Sr₂Ag₂ZrS₅ (C2/m, no. 12) / r²SCAN / minimum anti-site pair energy 1.30 eV
Ni₄Au₂Si₇ (C2/m, no. 12) / r²SCAN+rVV10 / G 75 GPa / elastic modulus (E) 197 GPa
Sc₆Ru₇Al₁₆ (Fm3̄m, no. 225) / r²SCAN+rVV10 / formation enthalpy -0.70 eV per atom
Mg₂HgSe₃ (133̄) (Cc, no. 9) / r²SCAN+rVV10 / E_surf 0.52 J m-2
ZnAlPSe (R3m, no. 160), C_P / a hydrogen-like model (on r²SCAN's band mass) (remark: a hydrogen-like estimate) / defect acceptor ionization energy E_A − E_V calculated with HSE06 0.09 eV / ionisation energy of the defect's deepest level with respect to the nearer band edge (HSE06) 0.09 eV
InSiS3 (P-31m) / HSE06+D3 / formation enthalpy -0.71 eV per atom
cristobalite-like GeSe₂ (I4̄2d, no. 122) / HSE / computed band gap 2.39 eV; vs experiment: GeSe2 (amorphous): optical gap 2.25 eV
CaTm2Te4 (P2/m), (111) surface / r²SCAN+rVV10 (remark: 4f levels left out) / valence band maximum below the vacuum level 5.22 eV
Ba16ZnSc7Mo8O48 (Fmmm) / r²SCAN+U / computed band gap 0.63 eV
LaGaOSe₂ (Pca2₁, no. 29) / r²SCAN+rVV10 / G 35 GPa / elastic modulus (E) 88 GPa
ordered CuGaTe₀.₅Se₁.₅ (001) (C2, no. 5) / r²SCAN+rVV10 / E_surf 0.58 J m-2
Pr₆Zn₅ (Immm, no. 71) / r²SCAN / G 23 GPa / elastic modulus (E) 59 GPa